First-principles data

Formula & Symmetry & Theory & ΔH$_{f}$ [eV/atom] \\
\hline
delta-Pd$_{2}$Al$_{3}$ & - & r2SCAN+rVV10 & -0.79 \\
monoclinic Ta$_{4}$MnNb$_{5}$Ni$_{2}$ & C2/m & DFT-HSE06 & 0.19 \\
orthorhombic TaRu & Cmmm & DFT-PBEsol & -0.31 \\
rhombohedral In$_{3}$Ga$_{2}$P$_{2}$Sb$_{3}$ & R3m & r2SCAN+D4 & -0.19 \\